epsilon-GaTe, free-standing 2D crystal, 2 ML
functional: PBE+D3(BJ)
remark: doubtful
EA: 3.9 eV